monoclinic HfO2 in P21/c, La(Hf) center, charge -1 / DFT (PBEsol) / interatomic distance r between La and its 4th–5th closest O atoms 2.39 Å / radial spring constant between lanthanum and the 4th to 5th closest oxygen atoms 3.5 eV/Å² / interatomic distance r between La and its 6th–7th closest O atoms 2.41 Å / radial spring constant between lanthanum and the 6th to 7th closest oxygen atoms 3.3 eV/Å²